Simulation summary

r2SCAN run on Nb₃WTe₆S₂, sheet finished: density of states N(E) averaged over approximately EF ± 0.4 eV = 0.478 states/eV per atom, mixing enthalpy ΔH_mix with respect to W₂Te₃S and Nb₂Te₃S in the same 2D structure = -4.833 meV/atom
r2SCAN run on rutile VO₂, (100) surface plane, 13.7 Å thick film finished: work function Φ = 6.1 eV [measured: VO2 (P21/c): work function 4.81 eV]
MACE-MPA-0 (machine-learned potential) run on molybdenum gallium arsenide (MoGaAs) in I4mm, (100) surface plane, 8.2 Å thick film finished: γ_surf = 1.5 J/m²
PBE run on zirconium titanium oxide (ZrTi₃O₈) in C222 finished: computed maximum bandgap in the neighbourhood of the Fermi energy = 2.253 eV, computed occupied-unoccupied gap = 2.253 eV
r2SCAN run on potassium yttrium sulfide (KYS₂) in R-3m, As_S defect, dopant: As, 25% (remark: doubtful) finished: total spin magnetic moment of the cell = 0.306 μ_B, max. atomic spin moment ms = 0.131 μ_B
PBE run on CoNiAs2 in P-3m1, (11-20) surface, 7.2 Å film finished: work function Φ = 5.0 eV
revTPSS run on tin silicide (SnSi₉) in Cm, neutral V_Si defect (site 6 of 9), 30-atom supercell (remark: doubtful: the moment doesn't fit the electron count, so bands are partly filled on this k-mesh) finished: computed occupied-unoccupied gap = 0.000 eV
LDA run on cobalt nickel silicide (Co₂NiSi₆) in I4/mmm, (100) surface plane, 3.8 Å thick film (remark: doubtful) finished: density of states N(E) averaged over approximately EF ± 0.2 eV = 0.525 states/eV per atom